First-principles data

With r2SCAN meta-GGA, we obtain for Zr2Au3 (P4/nmm, No. 129) an Im ε_inter at ħω = 3 eV of 15 and an Im ε_inter at ħω = 5 eV of 12.